At the r2SCAN with the RPA's correction level, a neutral palladium-site vacancy in MoSi2-type HfPd$_{2}$ shows a V_Pd formation energy (RPA-corrected) of 2.27 eV.